- CdMgSSe (P3m1): PET-OMat-S (machine-learned potential) atomic volume 26.5 Å3/atom
- MnFe2Ni9 (P4/mmm), Au substituting for Ni (site 2 of 4), 5.56% Au: DFT (PBEsol) unit cell dimension a 3.550 Å, c-axis length 10.48 Å, mean distance between the dopant and its 12 nearest neighbours 2.558 Å, relative change in mean atomic volume 3.011 %
- TaSiC2 (R3m), (11-20) slab, 4.8 Å thick: DFT (PBE) (remark: doubtful: it includes the strain energy of another functional's geometry) specific surface energy 1.93 J/m²
- PbSi5C6 (P31m), (10-10) slab, 14.4 Å thick: DFT (LDA) EA 4.59 eV
- HfZrVRe3 (P6_3mc): DFT (PBE) DOS within ~0.4 eV of E_F 0.787 states/eV per atom, enthalpy of mixing ΔH_mix from the P63/mmc end members Hf2VRe3 and Zr2VRe3 -0.158 meV per atom
- ZnInAlO4 (R3m), (11-20) surface, 4.9 Å film: hybrid DFT (HSE06) IP 6.59 eV
- ThCr2Si2-type ScCo2Si2, (100) slab, 7.5 Å thick: DFT (PBE) DOS within ~0.2 eV of E_F 0.676 states/eV per atom
- hcp Cd (P6_3/mmc), (0001) slab, 7.9 Å thick: PW91 (remark: doubtful: it includes the strain energy of another functional's geometry) specific surface energy 0.14 J/m²; vs experimental value: Cd (phase not stated): mean surface energy = 0.67 J/m² (573 K)
- Li2Bi2Se3S (Imm2): PBE0@PBE calculated direct band gap 1.433 eV
- Sb6Se2Te7 (C2/m): r2SCAN+D3(BJ) mean interlayer d-spacing 10.22 Å
- TiVO4 (P-42_1m), (100) slab, 9.1 Å thick: MACE-MPA-0 (machine-learned potential) specific surface energy 0.60 J/m²
- B19 WIr (Pmma), (100) slab, 6.7 Å thick: DFT (r2SCAN) DOS within ~0.2 eV of E_F 0.905 states/eV per atom